According to PBEsol, ordered Ge0.25Si0.75O2 [C2/m] (remark: doubtful: it includes the strain energy of another functional's geometry) has a heat of formation of -2.47 eV per atom.